Simulation summary

| Crystal | Symmetry | System | Method | Remark | Classical barrier to electron trapping by the defect in charge state 0, from configuration-coordinate curves [eV] |
|---|---|---|---|---|---|
| monoclinic HfO2 | P21/c | Fe on Hf's site, net spin 4 μB at charge 0 and 5 μB at charge -1 | HSE06 | the spin is unsure; such barriers missed their lab check, and real ones can be far lower | 2.25 |